* Cs2PbO3 in Cmcm: DFT (r2SCAN) field gradient Vzz (Cs) -5.93 ×10²¹ V/m², field gradient's asymmetry (Cs) 0.29, quadrupole coupling size (Cs) 0.492 MHz, highest NQR line (Cs) 0.104 MHz, field gradient Vzz (Pb) -15.8 ×10²¹ V/m², field gradient's asymmetry (Pb) 0.73
* AlGa₂Y in P4/mmm, tetragonal: DFT (r2SCAN) field gradient Vzz (Y) -1.04 ×10²¹ V/m², field gradient's asymmetry (Y) 0.00, field gradient Vzz (Ga) 7.05 ×10²¹ V/m², field gradient's asymmetry (Ga) 0.44, quadrupole coupling size (Ga) 29.1 MHz, highest NQR line (Ga) 15.0 MHz
* Ni₃Zr₂ in Cmce, orthorhombic: DFT (r2SCAN) field gradient Vzz (Zr) -0.95 ×10²¹ V/m², field gradient's asymmetry (Zr) 0.08, quadrupole coupling size (Zr) 4.05 MHz, highest NQR line (Zr) 1.21 MHz
* Ba₃Ga₃In in C2/m, monoclinic: DFT (r2SCAN) field gradient Vzz (In) -3.04 ×10²¹ V/m², field gradient's asymmetry (In) 0.79, quadrupole coupling size (In) 56.7 MHz, highest NQR line (In) 8.95 MHz
* AlAu₆Zn in P6̄m2, hexagonal: DFT (r2SCAN) field gradient Vzz (Zn) -1.02 ×10²¹ V/m², field gradient's asymmetry (Zn) 0.00, quadrupole coupling size (Zn) 3.02 MHz, highest NQR line (Zn) 0.905 MHz, field gradient Vzz (Al) -0.11 ×10²¹ V/m², field gradient's asymmetry (Al) 0.00
* K₂PaScTe₄ in P2/m, monoclinic: r²SCAN+rVV10 field gradient Vzz (Sc) -0.43 ×10²¹ V/m², field gradient's asymmetry (Sc) 0.10, quadrupole coupling size (Sc) 2.31 MHz, highest NQR line (Sc) 0.495 MHz
* Cl₆CrCs₂Rb in Fm3̄m, cubic: r²SCAN+U+rVV10 field gradient Vzz (Cs) 0.00 ×10²¹ V/m², field gradient Vzz (Rb) 0.00 ×10²¹ V/m², field gradient Vzz (Cr) 0.00 ×10²¹ V/m², field gradient Vzz (Cl) 10.9 ×10²¹ V/m², field gradient's asymmetry (Cl) 0.00, quadrupole coupling size (Cl) 21.5 MHz
* C₁₂H₁₀ClF₃O₃ in P1̄, triclinic: r²SCAN+rVV10 field gradient Vzz (Cl) 36.3 ×10²¹ V/m², field gradient's asymmetry (Cl) 0.16, quadrupole coupling size (Cl) 71.8 MHz, highest NQR line (Cl) 36.1 MHz
* NbZn₄ in Imma, orthorhombic: DFT (r2SCAN) field gradient Vzz (Nb) -5.42 ×10²¹ V/m², field gradient's asymmetry (Nb) 0.10, quadrupole coupling size (Nb) 41.9 MHz, highest NQR line (Nb) 6.98 MHz
* CoLi₂O₆Rh₂ in C2/m, monoclinic: r²SCAN+U field gradient Vzz (Li) 0.064 ×10²¹ V/m², field gradient's asymmetry (Li) 0.06, quadrupole coupling size (Li) 0.062 MHz, highest NQR line (Li) 0.031 MHz, field gradient Vzz (Co) -2.97 ×10²¹ V/m², field gradient's asymmetry (Co) 0.08
* S₂SbTi in C2/c, monoclinic: DFT (r2SCAN) field gradient Vzz (Ti) -3.05 ×10²¹ V/m², field gradient's asymmetry (Ti) 0.30, quadrupole coupling size (Ti) 18.2 MHz, highest NQR line (Ti) 3.87 MHz, field gradient Vzz (Sb) 28.8 ×10²¹ V/m², field gradient's asymmetry (Sb) 0.10
* Nb14WGa in P4/mmm: DFT (r2SCAN) field gradient Vzz (W) 3.06 ×10²¹ V/m², field gradient's asymmetry (W) 0.00, field gradient Vzz (Ga) -0.29 ×10²¹ V/m², field gradient's asymmetry (Ga) 0.00, quadrupole coupling size (Ga) 1.19 MHz, highest NQR line (Ga) 0.596 MHz
* BaF₆Fe in R3̄m, rhombohedral: r²SCAN+U field gradient Vzz (Ba) 0.87 ×10²¹ V/m², field gradient's asymmetry (Ba) 0.00, quadrupole coupling size (Ba) 4.96 MHz, highest NQR line (Ba) 2.48 MHz, field gradient Vzz (Fe) -1.11 ×10²¹ V/m², field gradient's asymmetry (Fe) 0.00
* Ca2Pd6As2P3 in I4/mmm: DFT (r2SCAN) field gradient Vzz (Ca) -0.31 ×10²¹ V/m², field gradient's asymmetry (Ca) 0.00, quadrupole coupling size (Ca) 0.306 MHz, highest NQR line (Ca) 0.065 MHz, field gradient Vzz (As) 10.5 ×10²¹ V/m², field gradient's asymmetry (As) 0.00
* Ag₂Ga₃Mg₄ in C2/m, monoclinic: DFT (r2SCAN) field gradient Vzz (Ag) -1.61 ×10²¹ V/m², field gradient's asymmetry (Ag) 0.89
* AsBr₆Cu₂K in R3̄, rhombohedral: r²SCAN+rVV10 field gradient Vzz (Br) 27.9 ×10²¹ V/m², field gradient's asymmetry (Br) 0.76, quadrupole coupling size (Br) 208 MHz, highest NQR line (Br) 114 MHz
* Sr2MgAu3Sn4 in P-4m2: DFT (r2SCAN) field gradient Vzz (Sr) 3.21 ×10²¹ V/m², field gradient's asymmetry (Sr) 0.20, quadrupole coupling size (Sr) 23.7 MHz, highest NQR line (Sr) 3.94 MHz, field gradient Vzz (Mg) -0.94 ×10²¹ V/m², field gradient's asymmetry (Mg) 0.00
* SrAl2TiO6 in C2/c: DFT (r2SCAN) field gradient Vzz (Sr) 8.72 ×10²¹ V/m², field gradient's asymmetry (Sr) 0.37, quadrupole coupling size (Sr) 64.3 MHz, highest NQR line (Sr) 10.6 MHz, field gradient Vzz (Al) 0.61 ×10²¹ V/m², field gradient's asymmetry (Al) 0.92
* GaLu₃Se₂ in Immm, orthorhombic: DFT (r2SCAN) field gradient Vzz (Ga) 6.43 ×10²¹ V/m², field gradient's asymmetry (Ga) 0.43, quadrupole coupling size (Ga) 26.6 MHz, highest NQR line (Ga) 13.7 MHz, field gradient Vzz (Se) -1.58 ×10²¹ V/m², field gradient's asymmetry (Se) 0.69
* AlS₂Sn in R3̄m, rhombohedral: DFT (r2SCAN) field gradient Vzz (Al) 0.24 ×10²¹ V/m², field gradient's asymmetry (Al) 0.00, quadrupole coupling size (Al) 0.834 MHz, highest NQR line (Al) 0.250 MHz, field gradient Vzz (Sn) 4.16 ×10²¹ V/m², field gradient's asymmetry (Sn) 0.00
* MoP₂V in Pmc2₁, orthorhombic: DFT (r2SCAN) field gradient Vzz (V) 2.46 ×10²¹ V/m², field gradient's asymmetry (V) 0.56, quadrupole coupling size (V) 3.09 MHz, highest NQR line (V) 0.641 MHz, field gradient Vzz (Mo) 6.78 ×10²¹ V/m², field gradient's asymmetry (Mo) 0.43
* BaF₆Ti in Fm3̄m, cubic: DFT (r2SCAN) field gradient Vzz (Ba) 0.00 ×10²¹ V/m², field gradient Vzz (Ti) 0.00 ×10²¹ V/m², field gradient Vzz (F) 5.55 ×10²¹ V/m², field gradient's asymmetry (F) 0.00
* Cu₃Li₂O₈Sb in R3̄, rhombohedral: DFT (r2SCAN) field gradient Vzz (Li) 0.106 ×10²¹ V/m², field gradient's asymmetry (Li) 0.00, quadrupole coupling size (Li) 0.102 MHz, highest NQR line (Li) 0.051 MHz, field gradient Vzz (Cu) -16.8 ×10²¹ V/m², field gradient's asymmetry (Cu) 0.03
* Hf2TiInB in P4/mmm: DFT (r2SCAN) field gradient Vzz (Hf) -58.6 ×10²¹ V/m², field gradient's asymmetry (Hf) 0.02, quadrupole coupling size (Hf) 4776 MHz, highest NQR line (Hf) 1023 MHz, field gradient Vzz (Ti) -12.7 ×10²¹ V/m², field gradient's asymmetry (Ti) 0.00